- amorphous SiO2 with 4.1 OH/nm², band of the O-H stretch of hydrogen-bonded OH bonded to Si (the higher in wavenumber of 2 such; 2 modes per cell) at the reacting site after the step O-SiHCl2* + H2O → O-SiHCl(OH)* + HCl (earlier: SiHCl3 binds at O-H and loses Cl as HCl), in-plane cell area of 1.5 nm²: r2SCAN+rVV10 (remark: such values missed their lab check in r2SCAN+rVV10; one small patch, and a learned potential made the glass; the product may have lower forms) harmonic wavenumber of the band's lowest mode 3462 cm-1, harmonic wavenumber of the band's highest mode 3475 cm-1
- adsorbate-free Si(100) with tilted dimers in a p(2×2) arrangement, band of the symmetric C-H stretch of CH3 bonded to Si (3 modes per cell) at the reacting site after the step SiMe3Cl → SiMe3* + Cl*, in-plane cell area of 1.2 nm²: r2SCAN+rVV10 (remark: the product may have lower forms) harmonic wavenumber of the band's lowest mode 2996 cm-1, harmonic wavenumber of the band's highest mode 3008 cm-1